Simulation summary

Calculations on the reaction AlH3(N(CH3)3)* → AlH2(N(CH3)3)* + H* on Mo(110) precovered with 2.9 (CH3)3CN per nm² (1.75 nm² surface supercell) with r2SCAN+rVV10//rev-vdW-DF2 (remark: the same calculation in rev-vdW-DF2 missed its lab check on clean surfaces' barriers) yield a saddle-point energy with respect to the gaseous reactant of -2.88 eV. With LC-ωPBE-D3(BJ)/SMD//B3LYP-D4, we obtain for acetic acid-induced Ta–O scission in TaO(OH)2-OTaO(OH)2 (a cluster mimicking Ta2O5) in aqueous medium (pathway other than the lowest located, new ligand first coordinates at the metal center, 3 additional waters treated explicitly, 1 molar etchant) (remark: this method missed its lab check; the metal has fewer neighbors than in many solids, so may react far more easily than its film; the metal may hold too few waters; ωB97M-V's barriers on metals are below measured ones; forms with a further bridge, which can be much lower, were left out) a largest free energy barrier at 25 °C measured from the reactants or any preceding minimum of 54.5 kJ/mol. With PBEsol ΔSCF on r2SCAN geometries, we obtain for an Os dopant on an In site (OsIn) in InP (charge +1, atom: P with 1 Os at 2.27 Å and 3 In at 2.64 Å, 2.3 Å from the defect) (remark: such values missed their lab check, which had only other elements; one k-point can split like atoms by about 0.3 eV) a P 2p core-level shift relative to the perfect crystal of 0.59 eV. Calculations on one Mo atom on a free-standing octahedral (1T) SnS2 monolayer missing one S atom from its upper face with rev-vdW-DF2 on r2SCAN+rVV10 geometries (remark: not checked against measurements; a trap on the path costs more to leave; from below, a trap on the path costs more to leave) yield a penetration barrier from above, relative to the landing site of 1.09 eV and an activation energy for passing through the sheet from below, starting from the landing site of 1.58 eV.